Computed values

According to HSE06 hybrid DFT, Os at the Zr position in amorphous Zr0.3333O0.6667 (avg. over sites) (remark: this method failed its lab check; a learned potential made the glass) has an effective correlation energy U for charge state +1 of 1.03 eV, an effective correlation energy U for charge state 0 of 0.67 eV and an effective correlation energy U for charge state -1 of 0.55 eV.

At the HSE06 hybrid DFT level, Rh at the Si position in amorphous N0.5714Si0.4286 (avg. over sites) (remark: this method failed its lab check in oxides; a learned potential made the glass) shows an effective correlation energy U for charge state -1 of 0.88 eV and an effective correlation energy U for charge state -2 of 0.81 eV.

According to HSE06 hybrid DFT, interstitial Mg in amorphous Si2N2O (mean over sites) (remark: this method failed its lab check in oxides; a learned potential made the glass; only 2 of 6 sites gave a value) has an effective correlation energy U for charge state +1 of 0.55 eV.

According to HSE06 hybrid DFT, Mo at the Hf position in amorphous Hf0.1667Si0.1667O0.6667 (avg. over sites) (remark: this method failed its lab check; a learned potential made the glass) has an effective correlation energy U for charge state +1 of 0.89 eV and an effective correlation energy U for charge state 0 of 0.91 eV.

At the HSE06 hybrid DFT level, Ga on Si's site in amorphous Hf2Si2O5N2 (mean over sites) (remark: this method failed its lab check in oxides; a learned potential made the glass; only 1 of 6 sites gave a value) shows an effective correlation energy U for charge state -2 of -0.99 eV.

At the HSE06 hybrid DFT level, a H interstitial in amorphous Al0.25Hf0.125O0.625 (avg. over sites) (remark: this method failed its lab check; a learned potential made the glass; only 4 of 12 sites gave a value) shows an effective correlation energy U for charge state 0 of -3.13 eV.